DFT results

CCSD(T)//ωB97X-D3(BJ) gives the gas-phase ligand-exchange reaction Al(CH₃)₂Cl + AlI₃ → Al(CH₃)ClI + Al(CH₃)I₂ (remark: not checked against measurements) a 298 K reaction enthalpy of -12.2 kJ/mol.

PBEsol + Boltzmann transport with a constant mean free path predicts that hexagonal MoSn₂ in P6₂22 (cell and coordinates from the r²SCAN meta-GGA) (remark: the same calculation in r2SCAN missed its lab check; so anisotropic that a polycrystal's value can lie far from the mean) has an ordinary low-field Hall coefficient RH for B ∥ a at 295 K (negative for electrons) of 10.7 ×10⁻¹⁰ m³/C, a low-field ordinary Hall coefficient RH at 295 K for B ∥ c of -8.74 ×10⁻¹⁰ m³/C and an orientationally averaged weak-field ordinary Hall coefficient at 295 K of 4.21 ×10⁻¹⁰ m³/C.